According to HSE, titanium interstitial migration in 3C-SiC (+4 charge state) has a migration barrier for 3D percolation of 3.65 eV.

According to r²SCAN, manganese interstitial migration in hexagonal BN (neutral, unpaired electrons: 3) has a migration barrier within the (0 0 1) plane of 0.54 eV.

According to r2SCAN on a learned potential's paths, O migration by the vacancy mechanism in Hf7ZrO16 in P1 (charge: -2, path: the easiest) has a barrier height for migration of 0.66 eV.

At the RPA+ on HSE06's orbitals level, C migration by the interstitial mechanism in BAs (zinc-blende, charge 0, unpaired electrons: 2) (remark: If the spin changes on the way, to 0 unpaired electrons, the barrier in r2SCAN could be as low as 0.84 eV; If the spin changes on the way, to 0 unpaired electrons, the barrier in HSE06 could be as low as 0.78 eV; this method missed its lab check) shows a migration energy Em for 3D transport of 0.98 eV.

At the CCSD(T) embedded in RPA+ level, vacancy-mediated oxygen self-diffusion in rhombohedral LiTaO3 (+2 charge state) (remark: not checked against measurements) shows a migration barrier for the third-shortest hop (2.83 Å) of 0.98 eV.

According to HSE, palladium interstitial migration in diamond-cubic C (neutral) has a migration energy Em for 3D transport of 3.88 eV.

At the RPA+ on r2SCAN's orbitals level, silicon interstitial migration in AlN (+4 charge state) (remark: r2SCAN's barrier changed by +0.40 eV from the smaller supercell to the larger, so it may not be converged in the cell's size; this method missed its lab check) shows a migration energy within the (0 0 1) plane of 3.04 eV.

At the r²SCAN level, In migration by the interstitial mechanism in WSe2 in P63/mmc (bulk 2H, charge +1) (remark: r2SCAN's barrier changed by -0.24 eV from the smaller supercell to the larger, so it may not be converged in the cell's size) shows a migration barrier within the (0 0 1) plane of 1.43 eV.

According to HSE, chromium interstitial migration in α-quartz SiO2 (+2 charge state, unpaired electrons: 4) has a migration barrier along [0 0 1] of 0.44 eV.

According to r2SCAN on a learned potential's paths, vacancy-mediated mercury self-diffusion in EuHg3 in P6_3/mmc, no. 194 (path: the easiest) has a barrier height for migration of 0.31 eV.

At the HSE06 on a learned potential's paths level, copper interstitial migration in K2CuAs in Cmcm, no. 63 (ion charge: 1, path: the easiest) shows a barrier height for migration of 0.39 eV.

According to HSE, carbon interstitial migration in Si (neutral) has a migration barrier for 3D percolation of 0.74 eV.

At the HSE level, Vac_Ga-mediated Sn_Ga diffusion in GaAs (-2 charge state) (remark: this method missed its lab check) shows a migration energy Em for 3D transport of 2.19 eV.

At the RPA+ on r2SCAN's orbitals level, vacancy-mediated lithium self-diffusion in rock salt LiH (-1 charge state) shows a migration barrier for a nearest-neighbor hop of 2.83 Å of 0.53 eV.

According to r²SCAN, helium interstitial migration in GaP (neutral) has a migration energy Em for 3D transport of 0.78 eV.

According to r2SCAN+rVV10 on a learned potential's paths, barium interstitial migration in inverse perovskite Ba3GeO in Pnma, no. 62 (ion charge: 2, path: the easiest) has a barrier height for migration of 0.03 eV.

According to HSE, P migration by the interstitial mechanism in Ge (diamond-cubic, charge +1) has a migration energy Em for 3D transport of 0.38 eV.

At the r²SCAN level, bromine interstitial migration in AlAs (+1 charge state) (remark: not checked against measurements) shows a migration energy Em for 3D transport of 1.27 eV.

At the r2SCAN on a learned potential's paths level, barium interstitial migration in Ba3SrTa2O9 in P6_3/mmc, no. 194 (ion charge: 2, path: the easiest) shows a barrier height for migration of 0.54 eV.

At the CCSD(T) embedded in RPA+ level, carbon interstitial migration in ordered zinc blende SiGe (neutral) (remark: The region's orbitals weren't clearly set apart from the rest in both structures, so the two regions may not be alike; The program warned of embedding_orbital_count_uncertain) shows a migration energy Em for 3D transport of 0.80 eV.

At the HSE level, aluminum interstitial migration in hexagonal La2O3 (+3 charge state) (remark: The lowest form distorts the whole of the smaller supercell, so paths through it had only the larger one's lighter search; The lowest form's or the saddle's largest moves, in the smaller cell and then in HSE06, add up to over 0.8 Å, so HSE06's value is less sure) shows a migration barrier within the (0 0 1) plane of 1.37 eV.

According to r2SCAN on a learned potential's paths, vacancy-mediated zinc self-diffusion in Ca6Zn16N in Im-3m, no. 229 (path: the easiest) has a barrier height for migration of 0.32 eV.

According to r2SCAN on a learned potential's paths, vacancy-mediated copper self-diffusion in Cu2SiS3 in Cmc2_1, no. 36 (ion charge: 1, path: the easiest) has a barrier height for migration of 0.66 eV.

According to RPA+ on HSE06's orbitals, carbon interstitial migration in CdTe (neutral, unpaired electrons: 2) (remark: If the spin changes on the way, to 0 unpaired electrons, the barrier in r2SCAN could be as low as 0.78 eV; If the spin changes on the way, to 0 unpaired electrons, the barrier in HSE06 could be as low as 0.80 eV; In earlier runs, with structures that HSE06 relaxed itself, its barrier was 1.00 eV, so r2SCAN's may not suit this or the later methods; this method missed its lab check) has a migration energy Em for 3D transport of 1.00 eV.

According to RPA+ on r2SCAN's orbitals, aluminum interstitial migration in bulk 2H-MoS2 (+1 charge state) (remark: r2SCAN's gap at that k-point is only 0.43 eV in one structure, and the RPA is unsure at small gaps; this method missed its lab check) has a migration energy within the (0 0 1) plane of 1.32 eV.

According to r2SCAN on a learned potential's paths, vacancy-mediated gallium self-diffusion in GaN (ion charge: 3, path: the easiest) has a barrier height for migration of 1.99 eV.

According to r²SCAN, Be migration by the interstitial mechanism in Al2O3 in R-3c (corundum, charge +2) has a migration barrier for 3D percolation of 1.72 eV.

At the r²SCAN level, B migration by the interstitial mechanism in TiO2 in P42/mnm (rutile, charge +3) shows a migration barrier along [0 0 1] of 0.67 eV and a migration barrier ΔEm in all three dimensions (upper limit) of 1.83 eV.

According to r2SCAN on a learned potential's paths, vacancy-mediated calcium self-diffusion in CaGaGe in P6_3/mmc, no. 194 (path: the easiest) has a barrier height for migration of 1.79 eV.

At the HSE level, gallium interstitial migration in rhombohedral LaAlO3 (+1 charge state) shows a migration barrier for 3D percolation of 0.81 eV.

According to r²SCAN, platinum interstitial migration in ZnTe (neutral) has a migration barrier for 3D percolation of 0.55 eV.

According to RPA+ on r2SCAN's orbitals, carbon interstitial migration in ordered zinc blende InGaAs2 (+2 charge state) has a migration energy within the (0 0 1) plane of 0.90 eV.